r2SCAN+U gives rhombohedral PbNiF₆ (R3̄) a rms displacement along one axis at 0 K (Pb) of 0.032 Å, a rms displacement along one axis at 0 K (Ni) of 0.042 Å and a rms displacement along one axis at 0 K (F) of 0.066 Å.